Simulation summary

Task: estimate the PBE result for a neutral missing zirconium atom (v_Zr) (4-fold site) in Zr3N4 (space group No. 141) (28-atom cell).
Answer: mean outward shift of the defect site's first shell of neighbours 0.200 Å and largest shift of a host atom 0.200 Å

Q: What does PBEsol give for NaBi (110) (space group No. 123) (14.4 Å film)?
A: The surface energy is 0.4 J/m².

Q: What does PBE give for a film with its surfaces parallel to the (010) planes of NbMn (about 11 Å thick ({110} on the underlying cubic axes))?
A: The work function is 4.4 eV.

Task: estimate the PBEsol result for the (11-20) surface of AlB2-type YB2 (space group P6/mmm) (8.2 Å film).
Answer: mean distance to the nearest neighbour 2.034 Å, distance between the film's outermost nuclei 6.790 Å and shortest distance between two atoms 1.630 Å

Task: estimate the LDA result for FeCoNi (100) (space group No. 12) (17.8 Å film) (remark: doubtful).
Answer: density of states within about 0.2 eV of the Fermi level 1.535 states/eV per atom and spin polarisation near the Fermi level 4.07 %

Task: estimate the r2SCAN result for Ir3TeSe5 (space group Cm).
Answer: density of states within about 0.4 eV of the Fermi level 0.212 states/eV per atom and energy of mixing from IrTe2 and IrSe2 in the C2/m structure -3.642 meV/atom

Task: estimate the PBE result for a film with its surfaces parallel to the (110) planes of InAs (about 11 Å thick, with Sb for the outermost As).
Answer: ionization energy 4.4 eV

Q: What does PBE give for the (11-20) surface of CuCrS2 (space group R3m) (7.0 Å film)?
A: The surface energy is 0.6 J/m².

Q: What does HSE06@PBE give for an ultrathin sheet of BAs (space group No. 156) (2 layers)?
A: The calculated band gap is 1.1 eV.
Experimentally, bulk BAs (cubic, F-43m) has a band gap of 1.81 eV.

Q: What does SevenNet-0 (machine-learned potential) give for Y2HfO5 (001) (space group No. 63) (16.3 Å film)?
A: The surface energy is 1.2 J/m².

Q: What does PET-OMAD-S (machine-learned potential) give for RbKH2 (space group No. 166)?
A: The volume is 24 Å³ per atom.

Task: estimate the PBE+D4 result for AlN (space group No. 225) (remark: doubtful: it includes the strain energy of another functional's geometry).
Answer: formation energy -1.4 eV per atom
Experiment gives AlN (P63mc) a formation enthalpy of -76.1 kcal/mol (298 K, dissociation pressure).

Task: estimate the PBEsol result for HfZr3Si4Se2S2 (space group No. 107).
Answer: bulk modulus 123 GPa

Task: estimate the PBE result for a neutral O interstitial in 4H-SiC (space group P63mc) (under -0.75% of biaxial strain in the (0001) plane, 32-atom cell).
Answer: largest shift of a host atom 0.466 Å

Task: estimate the SevenNet-0+D3(BJ) (machine-learned potential) result for a tin-on-molybdenum substitution (Sn_Mo) (site 1 of 2) in MoSSe (space group No. 2) (1 in 8).
Answer: substitution energy 2.9 eV

Q: What does PET-OMat-S (machine-learned potential) give for CoNiGeSi (001) (space group No. 4) (4.5 Å film)?
A: The surface energy is 0.9 J/m².